Computed values

crystal	case	functional	remark	result
near-interface Si dangling bond with three O neighbours in SiO₂ on the polar 4H-SiC surfaces	4.6 Å into the amorphous SiO2 from interface 1, the Si face, (0001), of 4H-SiC against SiO2, Fermi level at the VBM of 4H-SiC, against H2 molecules	r2SCAN	one site in one model; not checked against measurements	formation energy relative to the H-passivated site (q = +1) 0.42 eV; formation energy relative to the H-passivated site (q = 0) 1.92 eV; formation energy relative to the H-passivated site (q = -1) 4.64 eV
As dangling bond, one As, one Ga and one In backbond, near the Al₂O₃/In₀.₅Ga₀.₅As(001) interface with As-terminated In₀.₅Ga₀.₅As	1.3 Å into the In0.5Ga0.5As from interface 2, the lower As-terminated (001) face of In0.5Ga0.5As against Al2O3, Fermi level at the VBM of In0.5Ga0.5As, against H2 molecules	HSE06	one site in one model; not checked against measurements	formation energy relative to the H-passivated site (q = 0) 0.70 eV; formation energy relative to the H-passivated site (q = -1) 0.54 eV
N(Si)2(Ga) dangling-bond defect near the interfaces of Si₃N₄ with the polar faces of GaN	1.1 Å into the amorphous Si3N4 from interface 1, the Ga face, (0001), of GaN against Si3N4, Fermi level at the VBM of GaN, against H2 molecules	HSE06	one site in one model; not checked against measurements	formation energy relative to the H-passivated site (q = +1) 0.63 eV; formation energy relative to the H-passivated site (q = 0) 1.93 eV; formation energy relative to the H-passivated site (q = -1) 3.47 eV
O3≡Ge• dangling bond near the GeO₂/Ge(001) interface	3.6 Å into the amorphous GeO2 from interface 2, Fermi level at the VBM of Ge, against H2 molecules	r2SCAN	one site in one model; not converged with the cell's size; not checked against measurements	formation energy relative to the H-passivated site (q = +1) 1.36 eV
an N dangling bond (backed by two Ga and one Al) near the interface of SiO2 on the polar faces of Al0.25Ga0.75N	1.1 Å into the Al0.25Ga0.75N from interface 2, the N face, (000-1), of Al0.25Ga0.75N against SiO2, Fermi level at the VBM of Al0.25Ga0.75N, against H2 molecules	r2SCAN	one site in one model; not checked against measurements	formation energy relative to the H-passivated site (q = 0) 2.57 eV; formation energy relative to the H-passivated site (q = -1) 3.81 eV
SiO₂ layer on Si(001) (model no. 2)	Si dangling bond (backed by three Si, a centre of the Pb family) near the interface, 1.1 Å into the Si from interface 1, Fermi level at the VBM of Si, against H2 molecules	HSE06	one site in one model; not checked against measurements	formation energy relative to the H-passivated site (q = +1) 1.16 eV; formation energy relative to the H-passivated site (q = 0) 1.08 eV; formation energy relative to the H-passivated site (q = -1) 2.07 eV
near-interface Si dangling bond backed by three Si, HfO₂ on Si(001)	0.6 Å into the Si from interface 1, the upper (001) face of Si against HfO2, Fermi level at the VBM of Si, against H2 molecules	HSE06	one site in one model; a nearby site is lower; a lower state of another sort isn't counted; not checked against measurements	formation energy relative to the H-passivated site (q = +1) 0.97 eV
silicon dangling bond with three silicon back bonds near the interface of HfO₂ on SiO₂/Si(001)	0.6 Å into the Si from interface 1, the upper (001) face of Si against SiO2, Fermi level at the VBM of Si, against H2 molecules	HSE06	one site in one model; not checked against measurements	formation energy relative to the H-passivated site (q = +1) 1.20 eV; formation energy relative to the H-passivated site (q = 0) 1.19 eV; formation energy relative to the H-passivated site (q = -1) 2.00 eV
Si4O5N2 on Si(001)	Si dangling bond (backed by three Si, a centre of the Pb family) near the interface, 0.9 Å into the Si from interface 1, Fermi level at the VBM of Si, against H2 molecules	HISS	one site in one model; not checked against measurements	formation energy relative to the H-passivated site (q = +1) 1.03 eV; formation energy relative to the H-passivated site (q = 0) 0.97 eV; formation energy relative to the H-passivated site (q = -1) 2.39 eV
near-interface Ga dangling bond backed by three N, SiO₂ on GaN(11̄00)	0.7 Å into the GaN from interface 2, Fermi level at the VBM of GaN, against H2 molecules	HISS	one site in one model; not checked against measurements	formation energy relative to the H-passivated site (q = +1) -2.18 eV; formation energy relative to the H-passivated site (q = 0) 1.16 eV; formation energy relative to the H-passivated site (q = -1) 5.50 eV
Ga3≡As• dangling bond near the HfO₂/GaAs(110) interface	1.1 Å into the GaAs from interface 2, the lower (110) face of GaAs against HfO2, Fermi level at the VBM of GaAs, against H2 molecules	HSE06	one site in one model; not checked against measurements	formation energy relative to the H-passivated site (q = +1) 1.33 eV; formation energy relative to the H-passivated site (q = 0) 0.74 eV; formation energy relative to the H-passivated site (q = -1) 0.86 eV
near-interface Si dangling bond with two Si and one Ge back-bonds in the HfO₂/SiO₂/Si-strained Si₀.₅Ge₀.₅(001) stack	0.6 Å into the Si0.5Ge0.5 from interface 1, the upper (001) face of Si0.5Ge0.5 against SiO2, Fermi level at the VBM of Si0.5Ge0.5, against H2 molecules	HISS	one site in one model; not checked against measurements	formation energy relative to the H-passivated site (q = +1) 1.47 eV; formation energy relative to the H-passivated site (q = 0) 1.25 eV; formation energy relative to the H-passivated site (q = -1) 1.87 eV
undercoordinated As with one dangling bond, two bonds to Ga and one to Al near the interface of Al₂O₃-capped, As-terminated GaAs(001)	1.0 Å into the GaAs from interface 2, the lower As-terminated (001) face of GaAs against Al2O3, Fermi level at the VBM of GaAs, against H2 molecules	HSE06	one site in one model; not checked against measurements	formation energy relative to the H-passivated site (q = +1) -1.07 eV; formation energy relative to the H-passivated site (q = -1) 1.11 eV
an N dangling bond (backed by two Si) near the interface of nitrided SiO2 on Si0.75Ge0.25(110) strained to Si	0.2 Å into the Si0.75Ge0.25 from interface 2, Fermi level at the VBM of Si0.75Ge0.25, against H2 molecules	HISS	one site in one model; the defect moves or rebonds away from this site; not checked against measurements	formation energy relative to the H-passivated site (q = +1) 0.83 eV; formation energy relative to the H-passivated site (q = 0) 1.25 eV
N(Si)2(Al) dangling-bond defect near the interfaces of Si₃N₄ with the polar faces of Al₀.₂₅Ga₀.₇₅N	1.1 Å into the amorphous Si3N4 from interface 1, the metal face, (0001), of Al0.25Ga0.75N against Si3N4, Fermi level at the VBM of Al0.25Ga0.75N, against H2 molecules	r2SCAN	one site in one model; the carrier is trapped on other atoms nearby; not checked against measurements	formation energy relative to the H-passivated site (q = 0) 1.81 eV
non-bridging O bonded to one Al near the a-Al₂O₃/1L WSe₂ interface	1.0 Å into the amorphous Al2O3 from interface 2, Fermi level at the VBM of monolayer WSe2, against H2 molecules	HSE06+D3(BJ)	one site in one model; not checked against measurements	formation energy relative to the H-passivated site (q = 0) 3.03 eV